Calculated properties

Calculations on K3Cu2O4 (Cmcm) with r2SCAN shifted to the HSE06 gap yield a refractive index at 589 nm (along a) of 1.99, a refractive index at 589 nm (along b) of 1.73 and a refractive index at 589 nm (along c) of 2.49.

With r2SCAN shifted to the HSE06 gap, we obtain for Sm2ZrS5 (Pnma) a refractive index at 589 nm (along a) of 3.03, a refractive index at 589 nm (along b) of 3.15 and a refractive index at 589 nm (along c) of 3.02.

With r2SCAN+rVV10 shifted to the HSE06 gap, we obtain for Cs4PbO4 (P21/c) a refractive index at 589 nm (at 10° from a) of 1.91, a refractive index at 589 nm (along b) of 1.91 and a refractive index at 589 nm (nearly perpendicular to the ab plane) of 1.94.

With r2SCAN+rVV10 shifted to the HSE06 gap, we obtain for C2H3N3O4SZn (P-1) a refractive index at 589 nm (at 44° from a) of 1.60, a refractive index at 589 nm (at 12° from c) of 1.68 and a refractive index at 589 nm (at 37° from b) of 1.73.

Calculations on Na2C2O4N8·3H2O (C2) with r2SCAN shifted to the HSE06 gap yield a refractive index at 589 nm (at 60° from c) of 1.43, a refractive index at 589 nm (along b) of 1.81 and a refractive index at 589 nm (at 21° from a) of 2.25.

With r2SCAN shifted to the HSE06 gap, we obtain for Sc7BCl12 (R3) a refractive index at 589 nm (across c) of 2.86 and a refractive index at 589 nm (along c) of 1.82.

With r2SCAN+rVV10 shifted to the HSE06 gap, we obtain for Cs2HgBrCl3 (Immm) a refractive index at 589 nm (along a) of 1.87, a refractive index at 589 nm (along b) of 1.94 and a refractive index at 589 nm (along c) of 1.85.

Calculations on Ca7Ge2NbN9 (P21/m) with r2SCAN shifted to the HSE06 gap yield a refractive index at 589 nm (at 27° from c) of 2.36, a refractive index at 589 nm (at 24° from a) of 2.43 and a refractive index at 589 nm (along b) of 2.45.

With r2SCAN shifted to the HSE06 gap, we obtain for RbPaTiO5 (C2/c) a refractive index at 589 nm (at 3° from a) of 1.88, a refractive index at 589 nm (nearly perpendicular to the ab plane) of 1.93 and a refractive index at 589 nm (along b) of 1.94.

With r2SCAN+rVV10 shifted to the HSE06 gap, we obtain for Cs2CeGdS4 (P-3m1) a refractive index at 589 nm (across c) of 2.11 and a refractive index at 589 nm (along c) of 2.04.

With r2SCAN shifted to the HSE06 gap, we obtain for FrCr5Se8 (C2/m) a refractive index at 589 nm (at 8° from c) of 2.93, a refractive index at 589 nm (along b) of 3.30 and a refractive index at 589 nm (nearly perpendicular to the bc plane) of 3.51.

Calculations on BaGeTeO6 (P-6c2) with r2SCAN shifted to the HSE06 gap yield a refractive index at 589 nm (across c) of 1.82 and a refractive index at 589 nm (along c) of 1.80.

With r2SCAN shifted to the HSE06 gap, we obtain for YP5 (P21/m) a refractive index at 589 nm (along c) of 3.46, a refractive index at 589 nm (along b) of 3.76 and a refractive index at 589 nm (perpendicular to the bc plane) of 3.88.

With r2SCAN+U+rVV10 shifted to the HSE06 gap, we obtain for NiCl2F2 (P4/mbm) a refractive index at 589 nm (across c) of 1.91 and a refractive index at 589 nm (along c) of 1.58.

With r2SCAN+rVV10 shifted to the HSE06 gap, we obtain for KSe3 (C2) a refractive index at 589 nm (nearly perpendicular to the bc plane) of 2.33, a refractive index at 589 nm (along b) of 3.40 and a refractive index at 589 nm (at 10° from c) of 4.36.

With r2SCAN shifted to the HSE06 gap+SOC, we obtain for AgPb2BrCl4 (C2/m) a refractive index at 589 nm (at 28° from c) of 2.26, a refractive index at 589 nm (at 49° from a) of 2.42 and a refractive index at 589 nm (along b) of 2.45.

With r2SCAN+rVV10 shifted to the HSE06 gap, we obtain for Na2TlLaCl6 (R3) a refractive index at 589 nm (across c) of 1.76 and a refractive index at 589 nm (along c) of 1.74.

Calculations on cadmium selenite (P21/c) with r2SCAN shifted to the HSE06 gap yield a refractive index at 589 nm (along c) of 1.84, a refractive index at 589 nm (along b) of 1.85 and a refractive index at 589 nm (perpendicular to the bc plane) of 1.93.

With r2SCAN shifted to the HSE06 gap, we obtain for Ag2BiScS4 (P2/m) a refractive index at 589 nm (at 10° from a) of 3.38, a refractive index at 589 nm (along b) of 3.76 and a refractive index at 589 nm (at 10° from c) of 3.94.

With r2SCAN shifted to the HSE06 gap, we obtain for Na3PuS4 (P2/c) a refractive index at 589 nm (at 39° from c) of 2.47, a refractive index at 589 nm (at 40° from b) of 2.62 and a refractive index at 589 nm (at 52° from c) of 2.88.

Calculations on Cs2ZnSn (Cmcm) with r2SCAN shifted to the HSE06 gap yield a refractive index at 589 nm (along a) of 2.91, a refractive index at 589 nm (along b) of 3.97 and a refractive index at 589 nm (along c) of 4.09.

Calculations on Li12UN6 (R-3) with r2SCAN shifted to the HSE06 gap yield a refractive index at 589 nm (across c) of 2.42 and a refractive index at 589 nm (along c) of 2.37.

With r2SCAN shifted to the HSE06 gap, we obtain for MgGaIO6 (P-31c) a refractive index at 589 nm (across c) of 1.90 and a refractive index at 589 nm (along c) of 1.83.

Calculations on CsNa2CuBr4 (Cmcm) with r2SCAN+rVV10 shifted to the HSE06 gap yield a refractive index at 589 nm (along a) of 1.79, a refractive index at 589 nm (along b) of 1.77 and a refractive index at 589 nm (along c) of 1.77.